crystal  symmetry  system  method  result
demicheleite-(Br) (BiBrS)  #62  (010)-plane biaxial strain: +2.4%  PET-MAD-S 1.6+D3(BJ) (machine-learned potential)  energy relative to the unstrained structure 3.753 meV atom⁻¹; average in-plane stress (tensile positive) 0.863 GPa
BaFGe  #166  -  PET-MAD-S 1.6 (machine-learned potential)  E_f -2.38 eV per atom